DFT results

r²SCAN gives TaNbW$_{2}$Te$_{8}$ (space group Pm) (remark: doubtful: it includes the strain energy of another functional's geometry) an alloy formation enthalpy from the Pmn21 parent compounds NbWTe$_{4}$ and TaWTe$_{4}$ of 0.201 meV atom⁻¹.